Calculated properties

TASK run on vacant O site near the boundary between non-crystalline La₂O₃ and non-crystalline SiO₂, 0.3 Å into the amorphous SiO2 from interface 1 (remark: one site in one model; the same calculation in HSE06 missed its lab check) finished: +2/0 CTL referenced to the VBM of amorphous La₂O₃ = 2.12 eV
TASK run on vacant O site near the boundary between non-crystalline La₂O₃ and non-crystalline HfO₂, 0.5 Å into the amorphous La2O3 from interface 1, at a site bonded to 1 Hf + 3 La (remark: one site in one model; the same calculation in HSE06 missed its lab check) finished: +1/0 CTL referenced to the VBM of amorphous La₂O₃ = 3.42 eV, 0/-1 CTL referenced to the VBM of amorphous La₂O₃ = 3.56 eV